First-principles data

Within r²SCAN, the LiGaSi2O6 clinopyroxene(001) surface [C2/c, no. 15] (film 9.9 angstroms in thickness) is found to have an ionization energy of 6.57 eV. Within EV93, a Ca_Ba center (next to 8 As and 6 Pd) in Ba2Pd3As3 [Immm, no. 71] (substituted fraction x = 1/8) is found to have a density of states within about 0.4 eV of the Fermi level of 0.362 states/eV per atom.